Computed values

* Mg2Zn3SeS4 [I-4m2, No. 119]: DFT (r2SCAN) strongest IR peak position 278 cm⁻¹, absolute infrared intensity of the most intense band 721 km/mol, total infrared intensity 3028 km/mol, max. polar LO freq. 406 cm⁻¹
* Ba3GeS5 [Pnma, No. 62]: r2SCAN+rVV10 and r2SCAN strongest IR peak position 420 cm⁻¹, absolute infrared intensity of the most intense band 469 km/mol, total infrared intensity 3022 km/mol, max. polar LO freq. 446 cm⁻¹
* NH4MnAs3S6 [R3, No. 146]: r2SCAN and PBEsol+U strongest IR peak position 3247 cm⁻¹, absolute infrared intensity of the most intense band 3990 km/mol, total infrared intensity 8695 km/mol, max. polar LO freq. 3395 cm⁻¹
* Li3NbO4 [P2/c, No. 13]: DFT (r2SCAN) strongest IR peak position 228 cm⁻¹, absolute infrared intensity of the most intense band 1242 km/mol, total infrared intensity 6833 km/mol, max. polar LO freq. 830 cm⁻¹